First-principles data

| Formula | Space group | Case | Functional | Remark | Result |
|---|---|---|---|---|---|
| dissociation of adsorbed CH3CH into CH2CH* and H* on Si-terminated Mo5Si3(110) | - | - | optB88-vdW//rev-vdW-DF2 | not checked against measurements | surface reaction energy ΔE, each adsorbate in its own cell -0.07 eV |
| 4H-SiC | P6_3mc | F–F complex (F_{i}–F_{i}), 4H polytype, charge -1, spin 1/2, about Cs symmetry, nucleus: Si with 4 C at 1.89 Å, 3.04 Å from the atom with the most spin | HSE06 | this charge is never the stable one | N↑ − N↓ in the atom's Voronoi cell 0.002 electrons; local s-channel spin population (PAW-sphere projection) 0.001 electrons |
| fluorine substituting for oxygen in amorphous indium gallium zinc oxide (In:Ga:Zn = 10:1:1) | - | O site initially coordinated by four In (2.15, 2.15, 2.21, 2.21 Å), Fermi level at the CBM, chemical potentials from ½F2 and ½O2 | DD-PBE0 | a learned potential made the glass; not checked against measurements; one site in one model | ΔEf (charge +1) -0.52 eV; ΔEf (charge -1) 2.73 eV |
| a-Al2O3 with an OH site density of 7.2 sites/nm² | - | reaction O-H* + Mo(PhEt)2 → O-Mo(PhEt)(PhEt·H)* (Mo(PhEt)2 = bis(ethylbenzene)molybdenum) at a full inhibitor layer of ethanol (bound by EtOH + OH* → C2H5O* + H2O; 5.4 per nm²), surface cell area 1.11 nm², p = 10 Pa | transition-state theory on r2SCAN+rVV10 | not checked against measurements; a spectator ligand has slipped on or left its metal; crowded by its periodic images; from a constrained structure, not a true saddle; one patch of a glass that a learned potential made; the slab has a lower form; with estimated vibrations | log10 of the first-order pre-exponential factor for reaction of the adsorbed species in s⁻¹ at 250 °C 12.2; common logarithm of the forward reaction rate coefficient (per second, from the adsorbed state) at 250 °C -19.2 |
| calcium- and tantalum-codoped wurtzite GaN, with 8.33% and 4.17% of cation sites occupied, respectively | - | zero pressure, one Ga42Ca4Ta2N48 SQS | r2SCAN+rVV10 | - | density (ρ) 6.010 g/cm^3; effective polar phonon wavenumber perpendicular to c 529 cm^-1; effective polar phonon frequency along c 503 cm^-1 |
| amorphous In-Zn oxide (In:Zn = 5:1) | - | O atom (bonded to 3 In at 2.08 to 2.11 Å), defect-free, quenched sample 2 | HSE06 on r2SCAN geometries | such values missed their lab check; a learned potential made the glass | ¹⁷O NMR quadrupolar coupling parameter C_Q 4.94 MHz |
| titanium at a Σ13 (431)[-111] symmetrical tilt grain boundary in body-centered cubic molybdenum | - | substituted for Mo, areal solute concentration 0.99 atoms/nm² | LAK + Landauer transport | the same calculation in r2SCAN missed its lab check on pure metals' clean boundaries; the solute hardly binds there; the solute's site lies off the boundary plane; may not be converged | impurity-induced excess boundary resistance (resistance × area) 0.014 fΩ m²; resistance-area product 0.877 fΩ m²; mean electron reflectance 50.0 %; Landauer–Büttiker conductance per unit area 0.5702 ×10¹⁵ S/m² |
| W adatom on porous free-standing graphene lacking one six-atom ring, the 6 dangling-bond edge atoms each capped by one H | - | relaxed adsorption geometry | r2SCAN+rVV10 | this method missed its lab check | out-of-plane distance from the centre plane of the sheet 1.61 Å |
| adsorbate-free In2O3(111) in the bixbyite structure | - | Cl atom (in ClMoO2; bonded to Mo) of the adsorbed product of the step MoO2Cl2 → MoO2Cl* + Cl*, coverage 0.56 × 10¹⁴ cm⁻² | PBEsol ΔSCF on r2SCAN+rVV10 geometries | its lab check passed, but had no case like this; the product may have lower forms | Cl 2p3/2 binding energy (referenced to the vacuum level of the adsorbate-free surface, calibrated to one measured line) 205.16 eV |
| V2AlC | P6_3/mmc | vacancy-mediated migration of Cu, substitutional on the Al site, paired with V_Al | RPBE on r2SCAN geometries | the same calculation in r2SCAN missed its lab check | activation energy of diffusion at a fixed vacancy concentration 0.88 eV |
| polar orthorhombic (Pca21) HfO2 with Y on 12.5% of the cation sites and Nb on 12.5% of the cation sites | - | stress-free, one quasi-random Hf24Y4Nb4O64 cell | r2SCAN+rVV10 | not checked against measurements | mean electronic dielectric constant 4.88 |
| Cu on Mo's site in free-standing monolayer 2H-MoTe2 | - | - | rev-vdW-DF2 | a lower bound, as the guest's own compounds aren't counted; not checked against measurements | neutral defect formation energy (Mo-rich, Cu from fcc Cu) 3.32 eV; neutral defect formation energy (Te-rich, Cu from fcc Cu) 2.79 eV |
| Si32C16O48H32 model of organosilicate glass (SiCOH) in which one bridge in four is CH2 | - | reaction Si-O + H2O → Si-OH + H-O of one molecule with one Si-O bond, one bond chosen for a low TS, 1.63 Å long, coordination 3 O + 1 C at the attacked Si and 2 Si at the leaving O, angle at that O 138° | r2SCAN+rVV10 | not checked against measurements; the glass is a bond-switching model | energy of the unreacted molecule adjacent to the bond vs. the isolated molecule and guest-free glass -0.53 eV |
| CH2CH* on C-precovered Ir(111), 3.9 C nm⁻² | - | supercell area of 1.03 nm² | r2SCAN+rVV10//rev-vdW-DF2 | the same calculation in rev-vdW-DF2 missed its lab check on clean surfaces; an adsorbed state may be short-lived; the search may have missed a lower arrangement of the layer | E_ads − E_ads(clean surface), positive if weaker 0.37 eV |
| bare Si(100), with buckled dimers (p(2×2)) | - | N atom (bonded to 2 C and Si, and to Si of the surface; one of 2 alike) of intact adsorbed SiH(NMe2)3, coverage 0.85 per nm² | r2SCAN ΔSCF on r2SCAN+rVV10 geometries | its lab check passed, but had no case like this; at best metastable, as a reacted form is lower | N 1s binding energy (referenced to the vacuum level of the adsorbate-free surface, calibrated to one measured line) 405.94 eV |
| hydroxyl-covered anatase TiO2(001) with a terminal OH density of 4.7 × 10¹⁴ cm⁻² | - | C atom (in C8H25HfN4; bonded to 3 H and N; one of 8 alike) of reacted Hf(NMe2)4 (turned into C8H25HfN4 (with H from the slab, on O and Ti)), coverage 0.78 × 10¹⁴ cm⁻² | PBEsol ΔSCF on r2SCAN+rVV10 geometries | not checked against measurements; the real surface's full reconstruction is left out; other products may be lower | core-level shift (CLS) of C 1s referenced to the C atom with 3 H and one N as nearest neighbors in an isolated Hf(NMe2)4 molecule -0.37 eV |
| reaction Ru(cyclo[CH2CHCHCHCHCH])(cymene)* → Ru(cymene)* + cyclo[CH2CHCHCHCHCH]* on Ru(10-11) | - | cymene: p-cymene | harmonic transition-state theory on rev-vdW-DF2 | this method missed its lab check on barriers; the barrier may be too low, as DFT didn't follow the whole path; the barrier may be far too high, as the path may not begin at the reactant's lowest pose | decadic logarithm of the forward rate coefficient in s⁻¹ at 200 °C 3.0; decadic logarithm of the forward rate coefficient in s⁻¹ at 300 °C 4.9; decadic logarithm of the forward rate coefficient in s⁻¹ at 400 °C 6.2; common logarithm of the rate constant of the back reaction in s⁻¹ per site, at 300 °C and unit coverages 0.7 |
| RuAl(110) (clean surface) | - | Cl atom (bonded to W; one of 3 alike) of intact adsorbed WCl6, coverage 1.00 × 10¹⁴ cm⁻² | PBEsol ΔSCF on r2SCAN+rVV10 geometries | not checked against measurements; at best metastable, as a reacted form is lower; a charge-transfer final state, so the main line may lie higher | Cl 2p3/2 core-electron binding energy shift (ΔCEBE) relative to Cl bound to W in an isolated WCl6 molecule once the adsorbate-free substrate's work function is added -2.81 eV |
| hydroxylated α-cristobalite SiO2(101) (single silanols, 4.9 OH/nm²) | - | surface O atom (bonded to H and Si, and to Hf of the adsorbate; 0.2 Å below the adsorbate-free surface's top heavy atom) beside the adsorbed product of the step B-O-H* + Hf(NMe2)4 → B-O-Hf(NMe2)3* + HNMe2 (earlier: BCl3 binds at O-H and loses Cl as HCl, then H2O replaces the grafted group's Cl with OH, releasing HCl (twice)), coverage 0.61 × 10¹⁴ cm⁻² | r2SCAN on r2SCAN+rVV10 geometries | the product may have lower forms | ground-state partial charge on O from Bader analysis -1.49 e; final-state Bader charge of O, including the core-hole charge -1.09 e |
| β-Ga2O3 | - | substitutional Ta on the Ga site, lowest-energy configuration for each charge state | DD-r2SCAN | not checked against measurements | relaxation volume (charge state +1, electron reservoir at the VBM) 6.6 Å^3; relaxation volume of the defect with charge +1, electron chemical potential at the CBM 13.8 Å^3 |
| clean (100)-oriented TiN surface | - | reaction MoO2Br2 → MoO2Br* + Br* at a full inhibitor layer of butanethiol (bound by BuSH → C4H9S* + ½ H2; 5.6 per nm²), less one molecule per cell,, surface cell area 1.78 nm², p = 10 Pa | transition-state theory on rev-vdW-DF2//r2SCAN+rVV10 | not checked against measurements; from a constrained structure, not a true saddle; its electronic state is in doubt; other bonds change too; the inhibitors move aside, over an unknown barrier; the reference layer relaxed to a lower form; the top may be a constrained point on the way into the layer; with estimated vibrations | common logarithm of the net per-site reaction rate in s⁻¹ at 250 °C, competition from other reactions ignored -4.2; common logarithm of the net per-site reaction rate in s⁻¹ at 400 °C, competition from other reactions ignored -3.5; common logarithm of the net per-site reaction rate in s⁻¹ at 550 °C, competition from other reactions ignored -3.5 |
| vacuum-separated HfO2 (001) slab containing 6 cation layers and constructed from the monoclinic structure (space group P21/c) | - | 2×1 cell, bare, doped with 2 Y for Hf and 1 O vacancy per 53 Å² cell, dopants in the second cation layer | one-shot HSE06 on r2SCAN+rVV10 orbitals and geometries | the same calculation in r2SCAN+rVV10 missed its lab check; includes a move of the O vacancy to the surface; the doped film is only metastable with the dopants in the middle | segregation energy of Y dopants from mid-film sites (negative if energetically favourable) -0.484 eV per Y |
| wurtzite AlN | P63mc | Sb on Al's site, charge +2, no free-carrier scattering, 1e20 defects/cm³, averaged over directions | HSE06 (partly with r2SCAN force constants) + T-matrix and Boltzmann transport | the same calculation in r2SCAN missed its lab check on dopants that give free carriers; the defect's scattering is probably a little low | κL at 200 K 173 W/m·K; κL at 400 K 102 W/m·K; κL at 600 K 74.5 W/m·K |
| PF2/CoSi(100) with mixed Co/Si termination | - | - | rev-vdW-DF2 | - | nearest-neighbour P_ads–Co_surf distance 2.07 Å; nearest-neighbour P_ads–Si_surf distance 2.25 Å; fluorine–phosphorus bond length in the adsorbate 1.60 Å |
| Rh/Rh(111), single adatom at a B-type step with alternating Rh and In edge atoms | - | - | r2SCAN+rVV10 | this method missed its lab check on metal adatoms; the adatom is metastable, as it's lower once it enters or rearranges the surface; the slab's magnetism may be an artefact; the added element's arrangement is assumed | E_ads at the step foot (vs. free atom, negative = bound) -5.035 eV |
| rutile TiO2 with 2 Y for Ti and 1 O vacancy in 8 formula units | - | lowest arrangement found, (110) film clamped to the lattice of MoO2, space group C2, the ideal rutile cell's axes a ≤ b, single domain at 0 K and fixed strain | LDA | the same calculation in r2SCAN+rVV10 missed its lab check; the rutile cell is partly reconstructed; functionals give different space groups; for one orientation of the dopants; undoped rutile TiO2 comes out much too soft | out-of-plane εr between E = −1 and +1 MV/cm 10.1; induced polarization along the film normal at E = 1 MV/cm (stiffer bias polarity) 0.81 μC cm⁻²; electrostatic energy density stored at 1 MV/cm in the dielectrically stiffer direction along the film normal 0.40 J/cm³ |
| gaseous SOF3 | - | name: trifluorooxosulfur | ωB97X-D3(BJ) | - | d(S–O) 1.414 Å; shortest S–F bond length (central atom to ligand) 1.555 Å; longest S(center)–F(ligand) distance 1.652 Å; smallest F–S–F bond angle 91 degrees; largest ∠F–S–F 147 degrees; θ_min(F–S–O) 105 degrees |
| intermediate of the gas-phase ligand exchange MoH2Cp2 + AlH3 → MoH3Cp + AlH2Cp | - | spin singlet, original and newly formed bonds coexisting | r2SCAN-D4//ωB97X-D3(BJ) | not checked against measurements | enthalpy change from the free reactants at 298 K -7.3 kJ/mol |
| zinc-blende GaAs | F-43m | Mg interstitial | r2SCAN with HSE06 band edges | a lower state may be missing | most positive thermodynamically stable charge state 2 e; lowest stable charge state 0.00 e |
| Y3ReB7 | Cmcm | r2SCAN-relaxed structure, a < c < b | r2SCAN + Boltzmann transport with a constant mean free path | not checked against measurements | Δρ⊥/ρ0 (orbital, averaged over three axes, Bλ = 100 T·nm) 3.0 %; Δρ⊥/ρ0 (orbital, averaged over three axes, Bλ = 1000 T·nm) 76 %; orbital magnetoresistance with field parallel to current (average of three axes, B times mean free path = 100 T nm) 1.5 %; orbital magnetoresistance with field parallel to current (average of three axes, B times mean free path = 1000 T nm) 27 % |
| an O vacancy near the interface of amorphous Al2O3 on amorphous In3GaZn2O8 | - | 0.4 Å into the amorphous Al2O3 from interface 1, total charge +1, reaction: H in the O vacancy → the vacancy + H on a nearby anion | HISS | one path at one site in one model; not checked against measurements | forward reaction barrier 2.35 eV; back-reaction barrier, Eb,rev 1.22 eV; energy difference between final and initial states, E_f − Ei 1.12 eV |
| an O vacancy with added N near the interface of amorphous HfO2 on amorphous InGa3Zn2O8 | - | 2.0 Å into the amorphous HfO2 from interface 1 | HISS | one site in one model; shallow levels aren't counted; includes a wider rearrangement of the stack | stable defect charge at EF − EV = 0, with EV that of a-InGa3Zn2O8 4 e; equilibrium charge state at EF = EC in a-InGa3Zn2O8 -1 e |